Calculated properties

Q: What does r2SCAN give for Y6IrS4 (#63)?
A: The ⟨q_Bader⟩(Y) is 1.63 e, the ⟨q_Bader⟩(Ir) is -3.13 e and the ⟨q_Bader⟩(S) is -1.67 e.

Task: estimate the r2SCAN result for RbPu(AsO4)2 (#2).
Answer: net magnetization 0.00 μB/atom

Q: What does HSE06 give for Sr2AmRuO6 (#14)?
A: The calculated minimum direct energy gap is 1.28 eV.

Q: What does r2SCAN give for LaRhGa2Al4 (#123)?
A: The imaginary part of the interband dielectric function at 3 eV is 15 and the imaginary part of the interband dielectric function at 5 eV is 8.5.

Q: What does r2SCAN give for Ti2RhPd (P4/mmm)?
A: The CIE L* is 76, the CIELAB a* (+ red, − green) is 3, the yellowness (b*) is 2 and the chroma (C*_ab) is 4.

Q: What does r2SCAN give for Y2Al3Ge2 (#12)?
A: The average QTAIM atomic volume of Y is 16.0 Å3, the average QTAIM atomic volume of Al is 17.5 Å3 and the average QTAIM atomic volume of Ge is 26.8 Å3.

Q: What does r2SCAN+rVV10 give for Pb(PF6)F (#2)?
A: The average QTAIM atomic volume of Pb is 20.6 Å3, the average QTAIM atomic volume of P is 2.1 Å3 and the average QTAIM atomic volume of F is 12.3 Å3.

Q: What does r2SCAN+U shifted to the HSE06 gap give for MnS3O9 (#9)?
A: The direct absorption onset at α = 1 μm⁻¹ is 3.32 eV, the calculated absorption onset relative to the band gap is 0.07 eV, the direct absorption onset at α = 10 μm⁻¹ is 4.30 eV, the direct absorption coefficient at 589 nm is 0.00 per μm and the maximum theoretical PV efficiency for a 0.5-micrometer-thick absorber (direct absorption only) is 0.9 %.

Task: estimate the r2SCAN result for Zr2V4Co3C3 (C2/c).
Answer: ⟨q_Bader⟩(Zr) 1.70 e, ⟨q_Bader⟩(V) 1.19 e, ⟨q_Bader⟩(Co) -0.90 e and ⟨q_Bader⟩(C) -1.82 e

Task: estimate the r2SCAN result for BaSrAgZn (#38).
Answer: stiffness matrix element C44 9.6 GPa, stiffness matrix element C55 10.7 GPa and stiffness matrix element C66 8.5 GPa

Task: estimate the r2SCAN result for V14CrIr (#65).
Answer: number of electrons in occupied 3d states per V atom 4.0, band center ε_3d − E_F of occupied V states -1.43 eV, number of electrons in occupied 3d states per Cr atom 5.2, band center ε_3d − E_F of occupied Cr states -1.60 eV, number of electrons in occupied 5d states per Ir atom 7.8 and band center ε_5d − E_F of occupied Ir states -4.07 eV

Task: estimate the r2SCAN result for cubic pyrochlore Cd2Nb2O7.
Answer: bulk modulus 165 GPa